At the r²SCAN ΔSCF on HSE06 geometries level, an O atom (bonded to 2 Si at 1.62 Å with an angle of 147°; 2.5 Å into the amorphous SiO2 from the Si0.75Ge0.25/SiO2 interface at the channel's upper face) in a stack of HfO2/SiO2 on Si0.75Ge0.25(001) pseudomorphically strained to Si (remark: atoms' shifts narrowly missed their lab check; one small model of the interface; the alloy is an ordered stand-in) shows a shift in oxygen 1s binding energy from the average for atoms inside the amorphous SiO2 layer atop the channel of 0.00 eV.
At the ωB97M-V/SMD//B3LYP-D4 level, the 2nd TS for Si-O cleavage with OH⁻(aq) as the etching species and the Si(OSiH3)3-OSiH3 cluster standing in for SiO2 (3 further explicit waters, etchant at 1 mol/L, associative path; at this point: Si-O breaks) shows a Si-O WBO (bond to leaving group) of 0.17, an IAO net charge q(Si) of the central atom of 1.89 e and an IAO charge on the leaving O of -1.04 e.
According to ωB97X-D3(BJ), the Al(CH3)Cl2···SiH2ClCH3 product complex formed by gas-phase ligand exchange between Al(CH3)2Cl and SiH2Cl2 (singlet) has a d(Al–C) for the bond broken by the reaction of 3.86 Å, an Al-C Mayer bond order (bond broken by the reaction) of 0.00, a d(Si–Cl) for the bond broken by the reaction of 4.29 Å, a Si-Cl Mayer bond order (bond broken by the reaction) of 0.00, a r(Al–Cl) for the bond made in the reaction of 2.12 Å and a MBO of the Al–Cl bond that forms in the reaction of 1.12.
At the DD-r²SCAN level, a defect pair of boron incorporated on the silicon sublattice and boron incorporated on the carbon sublattice in 4H-SiC (in its lowest form at each charge) (remark: not checked against measurements) shows a relaxation volume of the defect with charge 0 of 0.2 Å³, a dE_f/dε for biaxial strain in the (001) plane, tension positive, q = 0 of 5 meV/%, a rate of change of the formation energy with uniaxial-stress tensile strain along [100], q = 0, lowest value over orientations of -7 meV/% and a strain derivative of the defect formation energy for uniaxial stress along [100] (tensile strain positive), charge state 0, maximum over defect orientations of 6 meV/%.
According to ωB97X-D3(BJ), the gas-phase proton-transfer reaction TaF5 + CH3OH → Ta(CH3O)F4 + HF has a distance between the Ta and F atoms of the reacting bond in the first reactant of 1.85 Å, a Mayer bond order (MBO) of the reactive Ta–F bond in the first reactant of 1.07, a Hirshfeld atomic charge on tantalum in reactant 1 of 1.04 e, a length of the hydrogen–oxygen bond that reacts in the second reactant of 0.96 Å and a Mayer bond order of the reacting H-O bond in the second reactant of 0.98.
At the rev-vdW-DF2 level, the decomposition SiHF3* → SiHF2* + F* over MnP-structured RhSi (011), Si termination, axes b < a < c (remark: not checked against measurements) shows a reaction energy for separately adsorbed reactants and products of -1.10 eV.
At the DD-RSH-CAM level, Au on Si's site in Si2ON2 (Cmc21) shows a nearest-neighbour Au–O distance, charge state +3 of 1.84 Å, an off-centre displacement of the Au atom at charge +3 of 1.15 Å, a nearest-neighbour Au–O distance, charge state +1 of 1.89 Å, an off-centre displacement of the Au atom at charge +1 of 0.58 Å, a nearest-neighbour Au–O distance, charge state 0 of 1.92 Å and an off-centre displacement of the Au atom at charge 0 of 0.46 Å.
According to ωB97M-V/SMD//B3LYP-D4, the SiO2 cluster model Si(OH)3-OSiF3 at the first transition state of its H3PO4-facilitated Si–O hydrolysis in water (3 further explicit waters, etchant at 1 mol/L, associative path; at this point: Si-O forms) has a Si-O WBO (bond to leaving group) of 0.59, an IAO net charge q(Si) of the central atom of 1.92 e, an IAO charge on the leaving O of -1.03 e and a forming-bond Si–O Wiberg index of 0.20.